First-principles data

Calculations on TiPt<sub>8</sub> [I4/mmm] (after r2SCAN structural relaxation) with hybrid DFT (HSE06) yield a ρ₀λ product along a (constant mean free path approximation) of 8.16 ×10⁻¹⁶ Ω m², a ρ₀λ product along c (constant mean free path approximation) of 7.17 ×10⁻¹⁶ Ω m² and a resistivity × mean free path (constant MFP, based on direction-averaged conductivity) of 7.81 ×10⁻¹⁶ Ω m².
With LAK, we obtain for Re2C [P63/mmc] (r2SCAN structure) a ρ₀λ product along a (constant mean free path approximation) of 16.3 ×10⁻¹⁶ Ω m², a ρ₀λ product along c (constant mean free path approximation) of 6.88 ×10⁻¹⁶ Ω m² and a resistivity × mean free path (constant MFP, based on direction-averaged conductivity) of 11.2 ×10⁻¹⁶ Ω m².
With DFT (r2SCAN), we obtain for Ba2Bi3 [Immm] (r2SCAN structure, axes a < b < c) (remark: without dispersion, so weakly bound layers or chains may lie too far apart) a ρ₀λ product along a (constant mean free path approximation) of 36.0 ×10⁻¹⁶ Ω m², a ρλ along the b axis at constant λ of 12.8 ×10⁻¹⁶ Ω m², a ρ₀λ product along c (constant mean free path approximation) of 200 ×10⁻¹⁶ Ω m² and a resistivity × mean free path (constant MFP, based on direction-averaged conductivity) of 27.0 ×10⁻¹⁶ Ω m².
Calculations on Ir<sub>3</sub>Si [I4/mcm] (after r2SCAN structural relaxation) with LAK yield a ρ₀λ product along a (constant mean free path approximation) of 19.4 ×10⁻¹⁶ Ω m², a ρ₀λ product along c (constant mean free path approximation) of 18.7 ×10⁻¹⁶ Ω m² and a resistivity × mean free path (constant MFP, based on direction-averaged conductivity) of 19.1 ×10⁻¹⁶ Ω m².
With LAK, we obtain for AuBe5-type ZrCu<sub>5</sub> (after r2SCAN structural relaxation) a ρ₀λ product (constant mean free path approximation) of 11.3 ×10⁻¹⁶ Ω m².
Calculations on Zr<sub>2</sub>NiAs<sub>2</sub> [P6<sub>3</sub>/mmc] (after r2SCAN structural relaxation) with DFT (PBEsol) yield a ρ₀λ product along a (constant mean free path approximation) of 47.1 ×10⁻¹⁶ Ω m², a ρ₀λ product along c (constant mean free path approximation) of 42.8 ×10⁻¹⁶ Ω m² and a resistivity × mean free path (constant MFP, based on direction-averaged conductivity) of 45.6 ×10⁻¹⁶ Ω m².
With r2SCAN with spin–orbit coupling, we obtain for Al5Mo [R-3c] (r2SCAN structure) a ρ₀λ product along a (constant mean free path approximation) of 22.3 ×10⁻¹⁶ Ω m², a ρ₀λ product along c (constant mean free path approximation) of 19.7 ×10⁻¹⁶ Ω m² and a resistivity × mean free path (constant MFP, based on direction-averaged conductivity) of 21.4 ×10⁻¹⁶ Ω m².
Calculations on Ti4P3 [I-43d] (r2SCAN structure) with LAK yield a ρ₀λ product (constant mean free path approximation) of 16.3 ×10⁻¹⁶ Ω m².